We ran transition-state theory on HSE06-D3(BJ)//r2SCAN+rVV10 on the reaction O-H* + Hf(MeCp)2Me(OMe) → O-Hf(MeCp)2(OMe)* + CH4 (Hf(MeCp)2Me(OMe) = methoxo(methyl)bis(methylcyclopentadienyl)hafnium) at a full inhibitor layer of acetic acid (bound by AcOH + OH* → C2H3O2* + H2O; 3.4 per nm²) on amorphous SiO2 with 4.1 OH per nm² (1.45 nm² cell, gas at 10 Pa) (remark: not checked against measurements; one patch of a glass that a learned potential made; the slab has a lower form; with estimated vibrations) and found that its Arrhenius activation energy of the surface reaction starting from the adsorbed state at 250 °C is 1.84 eV, its log10 of the rate constant from the adsorbed state in s⁻¹ at 250 °C is -6.2 and its log10 of the reaction probability at 250 °C is -17.3.

We ran transition-state theory on rev-vdW-DF2//r2SCAN+rVV10 on the reaction BuNH2 → C4H10N* + H* (by C-H scission; BuNH2 = butylamine) on bare Ru(0001) (1.01 nm² cell, gas at 10 Pa) (remark: this method missed its lab check on sticking probabilities) and found that its Arrhenius activation energy of the surface reaction starting from the adsorbed state at 250 °C is 0.47 eV, its log10 of the rate constant from the adsorbed state in s⁻¹ at 250 °C is 8.2, its lg(k_rev/s⁻¹), T = 250 °C is 6.0 and its log10 of the reaction probability at 250 °C is 0.0.

We ran transition-state theory on rev-vdW-DF2//r2SCAN+rVV10 on the reaction N-H* + Si3H8 → N-SiH2(SiH3)* + SiH4 on amorphous Si3N4 surface with 4.3 NH2 nm⁻² and 4.3 NH nm⁻² (1.16 nm² cell, gas at 10 Pa) (remark: this method missed its lab check on sticking probabilities; its edge-sharing tetrahedra may be unusually reactive; one patch of a glass that a learned potential made; other bonds change too; the saddle may be that of another motion; the slab has a lower form) and found that its Arrhenius activation energy of the surface reaction starting from the adsorbed state at 250 °C is 1.09 eV, its log10 of the rate constant from the adsorbed state in s⁻¹ at 250 °C is 2.0, its lg(k_rev/s⁻¹), T = 250 °C is -3.8 and its log10 of the reaction probability at 250 °C is -11.0.